| crystal | space group | system | method | lowest optical phonon at the zone centre (negative if imaginary) [cm⁻¹] |
|---|---|---|---|---|
| Zn2PCl | P3m1 | - | PBE+D3(BJ) | 41.80 |
| zinc-blende ZnS | - | +3% biaxial strain in the (001) plane | Stillinger-Weber (force field) | 459.3 |